Q: What does r2SCAN+rVV10 and r2SCAN give for ScBiSe3 (space group R3m, #160)?
A: The largest longitudinal component of the piezoelectric stress tensor in any direction is 0.96 C m⁻², the effective d_33 along the optimum direction is 13.9 pC/N, the largest piezoelectric shear constant d is 23.8 pC/N, the abs(d_h) is 17.4 pC/N, the highest longitudinal piezoelectric coefficient g is 119 mV m/N and the largest squared electromechanical coupling coefficient for thickness vibration is 9.0 %.

Task: estimate the r2SCAN result for CsMoO6I (space group Pna2_1, #33).
Answer: largest longitudinal component of the piezoelectric stress tensor in any direction 2.49 C m⁻², effective d_33 along the optimum direction 35.2 pC/N, largest piezoelectric shear constant d 31.7 pC/N, abs(d_h) 19.1 pC/N, highest longitudinal piezoelectric coefficient g 138 mV m/N and largest squared electromechanical coupling coefficient for thickness vibration 31.2 %

Task: estimate the r2SCAN result for In2AuCuS4 (space group Fmm2, #42).
Answer: largest longitudinal component of the piezoelectric stress tensor in any direction 0.58 C m⁻², effective d_33 along the optimum direction 8.4 pC/N, largest piezoelectric shear constant d 14.6 pC/N, abs(d_h) 8.1 pC/N, highest longitudinal piezoelectric coefficient g 83.4 mV m/N and largest squared electromechanical coupling coefficient for thickness vibration 4.6 %

Q: What does r2SCAN give for CdGeN2 (space group I-42d, #122)?
A: The largest longitudinal component of the piezoelectric stress tensor in any direction is 0.65 C m⁻², the effective d_33 along the optimum direction is 3.1 pC/N, the largest piezoelectric shear constant d is 5.5 pC/N, the abs(d_h) is 0.0 pC/N, the highest longitudinal piezoelectric coefficient g is 29.2 mV m/N and the largest squared electromechanical coupling coefficient for thickness vibration is 1.3 %.

Task: estimate the PBEsol+U result for rhombohedral FeBiO3.
Answer: largest longitudinal component of the piezoelectric stress tensor in any direction 4.01 C m⁻², effective d_33 along the optimum direction 48.0 pC/N, largest piezoelectric shear constant d 91.0 pC/N, abs(d_h) 22.5 pC/N, highest longitudinal piezoelectric coefficient g 82.3 mV m/N and largest squared electromechanical coupling coefficient for thickness vibration 22.3 %

Q: What does r2SCAN give for LaBiCu2O2Se2 (space group P4mm)?
A: The largest longitudinal component of the piezoelectric stress tensor in any direction is 1.73 C m⁻², the effective d_33 along the optimum direction is 51.6 pC/N, the largest piezoelectric shear constant d is 133 pC/N, the abs(d_h) is 2.1 pC/N, the highest longitudinal piezoelectric coefficient g is 91.2 mV m/N and the largest squared electromechanical coupling coefficient for thickness vibration is 5.8 %.

Q: What does r2SCAN+rVV10 and r2SCAN give for Sb2Se2S (space group R3m, #160)?
A: The largest longitudinal component of the piezoelectric stress tensor in any direction is 1.71 C m⁻², the effective d_33 along the optimum direction is 42.1 pC/N, the largest piezoelectric shear constant d is 81.6 pC/N, the abs(d_h) is 7.8 pC/N, the highest longitudinal piezoelectric coefficient g is 64.7 mV m/N and the largest squared electromechanical coupling coefficient for thickness vibration is 1.9 %.

Task: estimate the r2SCAN+rVV10 and r2SCAN result for MgSr2Sb2 (space group Cmc2_1, #36).
Answer: largest longitudinal component of the piezoelectric stress tensor in any direction 0.56 C m⁻², effective d_33 along the optimum direction 26.1 pC/N, largest piezoelectric shear constant d 34.6 pC/N, abs(d_h) 8.2 pC/N, highest longitudinal piezoelectric coefficient g 177 mV m/N and largest squared electromechanical coupling coefficient for thickness vibration 6.1 %

Q: What does r2SCAN and HSE06 give for ZrMg2BiO6 (space group R3, #146)?
A: The largest longitudinal component of the piezoelectric stress tensor in any direction is 0.70 C m⁻², the effective d_33 along the optimum direction is 2.6 pC/N, the largest piezoelectric shear constant d is 6.9 pC/N, the abs(d_h) is 5.4 pC/N, the highest longitudinal piezoelectric coefficient g is 14.2 mV m/N and the largest squared electromechanical coupling coefficient for thickness vibration is 1.3 %.

Task: estimate the r2SCAN+rVV10 and r2SCAN result for LaCaPS (space group R3m, #160).
Answer: largest longitudinal component of the piezoelectric stress tensor in any direction 0.10 C m⁻², effective d_33 along the optimum direction 1.0 pC/N, largest piezoelectric shear constant d 2.3 pC/N, abs(d_h) 0.7 pC/N, highest longitudinal piezoelectric coefficient g 5.5 mV m/N and largest squared electromechanical coupling coefficient for thickness vibration 0.0 %

Q: What does r2SCAN give for half-Heusler LuNiSb (space group F-43m)?
A: The largest longitudinal component of the piezoelectric stress tensor in any direction is 0.37 C m⁻², the effective d_33 along the optimum direction is 3.0 pC/N, the largest piezoelectric shear constant d is 5.2 pC/N, the abs(d_h) is 0.0 pC/N, the highest longitudinal piezoelectric coefficient g is 16.9 mV m/N and the largest squared electromechanical coupling coefficient for thickness vibration is 0.4 %.

Q: What does r2SCAN give for PtGaTaO6 (space group P42nm)?
A: The largest longitudinal component of the piezoelectric stress tensor in any direction is 0.49 C m⁻², the effective d_33 along the optimum direction is 1.4 pC/N, the largest piezoelectric shear constant d is 1.4 pC/N, the abs(d_h) is 0.5 pC/N, the highest longitudinal piezoelectric coefficient g is 8.0 mV m/N and the largest squared electromechanical coupling coefficient for thickness vibration is 0.3 %.